Formula & Symmetry & Functional & Remark & Result \\
\hline
NaMgAu2In2 & P-3m1 & PET-MAD-S 1.6 (machine-learned potential) & - & G_VRH 16.35 GPa; VRH-averaged elastic modulus E 44.06 GPa; C11 115.8 GPa; C12 77.12 GPa; C13 26.59 GPa; C33 39.40 GPa \\
Rh2MgIn & P4/mmm & PET-OMat-S (machine-learned potential) & - & G_VRH 68.72 GPa; VRH-averaged elastic modulus E 175.1 GPa; C11 201.2 GPa; C12 95.35 GPa; C13 90.77 GPa; C33 206.3 GPa \\
LaY3Fe4C4 & I4mm & MACE-MPA-0 (machine-learned potential) & - & G_VRH 48.37 GPa; VRH-averaged elastic modulus E 123.3 GPa; C11 196.3 GPa; C12 34.82 GPa; C13 65.53 GPa; C33 110.6 GPa \\
SrZnAl2O5 & C2 & SevenNet-0+D3(BJ) (machine-learned potential) & - & G_VRH 31.62 GPa; VRH-averaged elastic modulus E 85.68 GPa; polycrystalline Poisson's ratio ν (Hill average) 0.355; longitudinal sound speed in the polycrystalline material 5.705 km/s; transverse elastic wave velocity in the polycrystal 2.706 km/s; θD from elastic constants 393.1 K \\
Ag2TeI6 & P-31m & rVV10 & - & G_VRH 5.87 GPa; VRH-averaged elastic modulus E 15.95 GPa; C11 34.51 GPa; C12 15.19 GPa; C13 12.16 GPa \\
BaCuSb & P-6m2 & r2SCAN & - & G_VRH 31.48 GPa; VRH-averaged elastic modulus E 77.75 GPa; C11 103.8 GPa; C12 32.99 GPa; C13 22.34 GPa; C33 81.87 GPa \\
Cs3Au2Br & Immm & PET-OMat-S (machine-learned potential) & - & G_VRH 4.45 GPa; VRH-averaged elastic modulus E 11.36 GPa; polycrystalline Poisson's ratio ν (Hill average) 0.277; longitudinal sound speed in the polycrystalline material 1.748 km/s; transverse elastic wave velocity in the polycrystal 0.971 km/s; θD from elastic constants 86.71 K \\
Mg3Cd2ZnSe6 & P-4m2 & PET-OMat-S (machine-learned potential) & - & G_VRH 17.26 GPa; VRH-averaged elastic modulus E 46.06 GPa; C11 74.48 GPa; C12 25.29 GPa; C13 39.21 GPa; C33 60.15 GPa \\
ZnCd2HgS4 & P-42m & WC & - & G_VRH 19.98 GPa; VRH-averaged elastic modulus E 54.41 GPa; Γ-point frequency of the computational cell's topmost phonon branch 297.8 cm^-1; ΔE_mix vs. P-43m Cd3HgS4 and P-43m Zn3HgS4 3.781 meV/atom; polycrystalline Poisson's ratio ν (Hill average) 0.362; longitudinal sound speed in the polycrystalline material 4.099 km/s \\
WRu3 & I4/mmm & MACE-MPA-0 (machine-learned potential) & - & G_VRH 154.1 GPa; VRH-averaged elastic modulus E 397.9 GPa; C11 465.3 GPa; C12 240.2 GPa; C13 245.9 GPa; C33 468.7 GPa \\
Mo2PtNi & Cmmm & MACE-MPA-0 (machine-learned potential) & - & G_VRH 112.5 GPa; VRH-averaged elastic modulus E 295.9 GPa; polycrystalline Poisson's ratio ν (Hill average) 0.315; longitudinal sound speed in the polycrystalline material 5.705 km/s; transverse elastic wave velocity in the polycrystal 2.963 km/s; θD from elastic constants 405.4 K \\
BaSr3Au4Sn2 & C2 & SevenNet-l3i5 (machine-learned potential) & - & G_VRH 11.54 GPa; VRH-averaged elastic modulus E 31.56 GPa; Γ-point frequency of the computational cell's topmost phonon branch 105.6 cm^-1; ΔE_mix vs. Immm Ba2Au2Sn and Immm Sr2Au2Sn 4.030 meV/atom; polycrystalline Poisson's ratio ν (Hill average) 0.367; longitudinal sound speed in the polycrystalline material 2.617 km/s \\
MgHf3N & Pm-3m & PET-OMAD-S (machine-learned potential) & - & G_VRH 64.29 GPa; VRH-averaged elastic modulus E 166.1 GPa; C11 222.0 GPa; C12 88.70 GPa; C44 62.76 GPa; polycrystalline Poisson's ratio ν (Hill average) 0.292 \\
Ni2AgIn & P4/mmm & SevenNet-l3i5 (machine-learned potential) & - & G_VRH 39.47 GPa; VRH-averaged elastic modulus E 107.0 GPa; C11 164.9 GPa; C12 97.15 GPa; C13 110.2 GPa; C33 146.6 GPa \\
BaTiP2O8 & P-3m1 & SevenNet-0+D3(BJ) (machine-learned potential) & - & G_VRH 40.48 GPa; VRH-averaged elastic modulus E 102.6 GPa; C11 168.8 GPa; C12 90.29 GPa; C13 33.72 GPa; C33 81.36 GPa \\
AgSbTe & C2/m & PET-OMat-S (machine-learned potential) & - & G_VRH 12.98 GPa; VRH-averaged elastic modulus E 33.80 GPa; polycrystalline Poisson's ratio ν (Hill average) 0.302; longitudinal sound speed in the polycrystalline material 2.612 km/s; transverse elastic wave velocity in the polycrystal 1.392 km/s; θD from elastic constants 149.8 K \\
Ag2CdGeS2Te2 & C2 & MACE-MPA-0 (machine-learned potential) & - & G_VRH 11.91 GPa; VRH-averaged elastic modulus E 32.43 GPa; Γ-point frequency of the computational cell's topmost phonon branch 295.9 cm^-1; polycrystalline Poisson's ratio ν (Hill average) 0.361; longitudinal sound speed in the polycrystalline material 3.221 km/s; transverse elastic wave velocity in the polycrystal 1.501 km/s \\
BaPt3 & R-3m & PBEsol & - & G_VRH 35.47 GPa; VRH-averaged elastic modulus E 93.76 GPa; C11 281.1 GPa; C12 82.87 GPa; C13 4.30 GPa; C33 130.2 GPa \\
Cu3BiSe4 & P-43m & PET-OMat-S (machine-learned potential) & - & G_VRH 10.63 GPa; VRH-averaged elastic modulus E 30.06 GPa; C11 69.89 GPa; C12 52.36 GPa; C44 12.09 GPa; polycrystalline Poisson's ratio ν (Hill average) 0.414 \\
KRhSe2 & R3m & PET-OMAD-S (machine-learned potential) & - & G_VRH 27.46 GPa; VRH-averaged elastic modulus E 70.78 GPa; C11 108.7 GPa; C12 44.61 GPa; C13 35.04 GPa; C33 70.81 GPa \\
LiTiRhPb & F-43m & AM05 & - & G_VRH 46.68 GPa; VRH-averaged elastic modulus E 124.6 GPa; C11 170.8 GPa; C12 102.3 GPa; C44 57.44 GPa \\
MgZr3O & Pm-3m & HSE06 & - & G_VRH 19.63 GPa; VRH-averaged elastic modulus E 55.97 GPa; C11 135.0 GPa; C12 121.5 GPa; C44 38.55 GPa; polycrystalline Poisson's ratio ν (Hill average) 0.426 \\
Mg3S2Se & Immm & PBEsol & - & G_VRH 50.93 GPa; VRH-averaged elastic modulus E 124.2 GPa; polycrystalline Poisson's ratio ν (Hill average) 0.220; longitudinal sound speed in the polycrystalline material 6.586 km/s; transverse elastic wave velocity in the polycrystal 3.948 km/s \\
NiAuAl2 & P3m1 & EAM (force field) & doubtful: it relaxed to a cell whose proportions differ from the given one's by over 8% & G_VRH 28.73 GPa; VRH-averaged elastic modulus E 78.93 GPa; C11 166.8 GPa; C12 100.4 GPa; C13 73.30 GPa; C33 128.8 GPa \\
YSc2AlN4 & R3m & PBEsol & - & G_VRH 133.6 GPa; VRH-averaged elastic modulus E 329.5 GPa; C11 387.0 GPa; C12 125.4 GPa; C13 97.78 GPa; C33 432.8 GPa \\
LiMgCuSn & F-43m & PET-OMAD-S (machine-learned potential) & - & G_VRH 24.22 GPa; VRH-averaged elastic modulus E 64.21 GPa; C11 72.97 GPa; C12 55.62 GPa; C44 46.69 GPa; polycrystalline Poisson's ratio ν (Hill average) 0.326 \\
LaMnBiO6 & P312 & PET-OMat-S (machine-learned potential) & not the ground state & G_VRH 47.51 GPa; VRH-averaged elastic modulus E 126.2 GPa; C11 211.8 GPa; C12 110.9 GPa; C13 83.11 GPa; C33 150.6 GPa \\
MgCdPb2P4 & I-4 & PBEsol & - & G_VRH 23.27 GPa; VRH-averaged elastic modulus E 61.15 GPa; C11 73.33 GPa; C12 45.80 GPa; C13 44.96 GPa; C33 75.18 GPa \\
LuSbO4 & I4_1/a & vdW-DF2 & doubtful: the cell is unstable against strain in DFT & G_VRH 43.78 GPa; VRH-averaged elastic modulus E 118.0 GPa; C11 248.9 GPa; C12 107.4 GPa; C13 69.39 GPa; C33 192.9 GPa \\
Mg5S3Se2 & I-4m2 & PET-OMat-S (machine-learned potential) & - & G_VRH 17.24 GPa; VRH-averaged elastic modulus E 46.39 GPa; C11 78.54 GPa; C12 28.38 GPa; C13 43.32 GPa; C33 62.66 GPa \\
In4P2AsSb & P3m1 & PBEsol & - & G_VRH 24.70 GPa; VRH-averaged elastic modulus E 64.56 GPa; C11 89.76 GPa; C12 43.01 GPa; C13 31.58 GPa; C33 109.4 GPa \\
CoIrGe2 & Pmn2_1 & PET-OMat-S (machine-learned potential) & - & G_VRH 64.25 GPa; VRH-averaged elastic modulus E 169.8 GPa; Γ-point frequency of the computational cell's topmost phonon branch 275.5 cm^-1; ΔE_mix vs. Pnma CoGe and Pnma IrGe 4.399 meV/atom; polycrystalline Poisson's ratio ν (Hill average) 0.322; longitudinal sound speed in the polycrystalline material 4.694 km/s \\